PBEsol run on Al2IrTi, (100) thin film, about 8 Å thick, with Pt for the outermost Al finished: average DOS within approximately ±0.2 eV of the Fermi level = 0.526 states/eV per atom
r²SCAN+D3(BJ) run on ZnTiMg (No. 129), (001) slab, 10.3 Å film finished: average DOS within approximately ±0.2 eV of the Fermi level = 0.447 states/eV per atom
HSE06 run on MgSrBa2 (No. 99), (110) slab, 12.0 Å film (remark: doubtful) finished: average DOS within approximately ±0.2 eV of the Fermi level = 1.203 states/eV per atom
r²SCAN+rVV10 run on ZnCoY2 (No. 225), (110) slab, 9.6 Å film finished: average DOS within approximately ±0.2 eV of the Fermi level = 0.933 states/eV per atom
r2SCAN run on CaSn4Se6, (100) film, about 9 Å thick (on the ordered crystal's own axes) finished: average DOS within approximately ±0.2 eV of the Fermi level = 0.350 states/eV per atom
r²SCAN-L run on Cu2RhSc (No. 139) finished: average DOS within approximately ±0.2 eV of the Fermi level = 0.321 states/eV per atom, ⟨vF⟩ = 4.622 10⁵ m/s
LDA run on Cu3TiHf (No. 129), (100) slab, 6.3 Å film finished: average DOS within approximately ±0.2 eV of the Fermi level = 0.903 states/eV per atom
PBEsol run on AuNbHf (No. 129), (100) slab, 5.1 Å film finished: average DOS within approximately ±0.2 eV of the Fermi level = 1.024 states/eV per atom
r2SCAN run on CuAs2Se (No. 156), nanosheet, 1 layer finished: average DOS within approximately ±0.2 eV of the Fermi level = 0.466 states/eV per atom
HSE06 run on Zn6Cu2Mn (No. 12) (remark: not the ground state) finished: average DOS within approximately ±0.2 eV of the Fermi level = 0.251 states/eV per atom, spin polarization near the Fermi level = -22.90 %, highest spin magnetic moment among all atomic sites = 4.203 μ_B
TM run on PtNb2S6 (C2/m), sheet, 2 layers finished: average DOS within approximately ±0.2 eV of the Fermi level = 0.143 states/eV per atom
r2SCAN run on SnAg5Sc6 (No. 71), (001) slab, 7.2 Å film finished: average DOS within approximately ±0.2 eV of the Fermi level = 1.008 states/eV per atom
rVV10 run on Ta2WS5Se (Cm) finished: average DOS within approximately ±0.2 eV of the Fermi level = 0.602 states/eV per atom, Voigt–Reuss–Hill shear modulus = 31.64 GPa, Young's modulus (Voigt–Reuss–Hill average) = 79.49 GPa, isotropic Poisson ratio (VRH) = 0.256
r2SCAN run on WPd3, (100) film, about 9 Å thick ({0001} on the underlying hexagonal axes), with Ni for the outermost Pd finished: average DOS within approximately ±0.2 eV of the Fermi level = 0.827 states/eV per atom
OFR2 run on Pd2Mo (No. 166), (11-20) slab, 11.0 Å film finished: average DOS within approximately ±0.2 eV of the Fermi level = 0.926 states/eV per atom
HSE06 run on BiScSe (No. 129), (110) slab, 10.8 Å film finished: average DOS within approximately ±0.2 eV of the Fermi level = 0.390 states/eV per atom